| crystal | case | functional | remark | result |
|---|---|---|---|---|
| the reaction Ru(chd)(CO)3(g) + 6 Al(C2H5)3(g) → RuAl6(s) + C6H6(g) + 9 C2H4(g) + 9 C2H6(g) + 3 CO(g) + H2(g) | chd: 1,3-cyclohexadiene | RPBE//rev-vdW-DF2 | this method missed its lab check, putting depositions too far uphill | reaction energy without zero-point or thermal corrections -0.57 eV; reaction free energy ΔG(T = 200 °C, pi = 1 bar for each gas) -10.91 eV; reaction free energy ΔG(T = 300 °C, pi = 1 bar for each gas) -12.89 eV; reaction free energy ΔG(T = 400 °C, pi = 1 bar for each gas) -14.82 eV |
| amorphous phase of In-Ga-Zn-O with 2:1:1 cation stoichiometry | In atom (bonded to 5 O; to 6 O without the defect; 2.58 Å from the defect) at an O vacancy (charge 0; the missing O was bonded to 2 In and 1 Ga; nearest metals Ga at 1.6 Å, In at 1.9 Å, In at 2.6 Å, Zn at 2.7 Å and Zn at 2.9 Å) | r2SCAN | not checked against measurements; a learned potential made the glass; with the core hole its sign may differ | initial-state In 1s core-level binding energy shift relative to the In average in the defect-free film 0.46 eV; initial-state chemical shift of the In 1s XPS binding energy from the same atom's defect-free value 0.34 eV |
| pristine Al(111) | C atom (in C2H5; bonded to 3 H and C) of reacted ZnEt2 (split into C2H5Zn (on Al) and C2H5 (on Al)), adsorbate coverage of 0.91 per nm² | r²SCAN ΔSCF on r²SCAN+rVV10 geometries | not checked against measurements; other products may be lower | C 1s BE shift referenced to C with 3 H and one C as bonded neighbours in diethyl zinc vapour, after addition of the adsorbate-free substrate's work function -1.93 eV; initial-state part of the C 1s shift (relative to C bonded to 3 H and C in gaseous ZnEt2, after adding the adsorbate-free surface's work function) 0.13 eV; final-state (screening) part of the C 1s shift (relative to C bonded to 3 H and C in gaseous ZnEt2, after adding the adsorbate-free surface's work function) -2.06 eV |
| a-Al₂O₃/a-InGaZnO₄ stack | O atom (bonded to 3 Al at 1.81 to 1.98 Å; 4.8 Å from the defect's centre; 1.0 Å into the amorphous Al2O3 from the interface) at an O vacancy (charge 0; 2.0 Å into the amorphous Al2O3 from the interface) in a stack | HSE06 ΔSCF | atoms' shifts narrowly missed their lab check; one small model of the interface; includes a wider rearrangement of the stack; the band offset between the layers probably has the wrong sign | oxygen 1s binding energy minus its average over the interior of the amorphous InGaZnO₄ lacking the defect 1.09 eV |
| the aqueous cleavage of the Ge-H bond of Ge(GeH3)2F-H (a cluster model of germanium) by water | 3 further explicit waters, in pure water, associative path | PBE0-D3(BJ)/SMD//B3LYP-D4 | this method missed its lab check; the change with temperature is unreliable; ωB97M-V's barriers for Ge and SiGe are far above those from measured etch rates | common logarithm of the transition-state theory (TST) rate per bond per second in pure water at 80 °C -7.3; common logarithm of the transition-state theory (TST) rate per bond per second in pure water at 160 °C -5.2 |
| H-terminated 4H-SiC(0001) with bilayer steps | reaction CH4(g) + H* → CH3* + H2(g) (exchange with a surface group; the two bonds swap partners) at a surface C atom at a step's edge, slab model with a 2.62 nm² lateral cell | RPBE//r²SCAN+rVV10 | not checked against measurements | reactant adsorption energy (negative if bound) 0.07 eV; ΔE_rxn from the separated reactants to the separated products 1.54 eV |
| fluorite CeO₂ | F interstitial defect (Fᵢ) | r2SCAN | - | Bader charge on F for defect charge state q = -1 -0.77 e |
| H interstitial in 1:1:2 (In:Ga:Zn) amorphous In-Ga-Zn oxide | EF − E_CBM = 0, Δμ = 0 with respect to ½H₂ | DD-PBE0 | a learned potential made the glass; not checked against measurements | standard deviation over samples of the lowest formation energy among all sites, charge +1 0.15 eV; σ(E_f) across samples (lowest-energy site, q = -1, only the hydride for q = -1) 0.21 eV |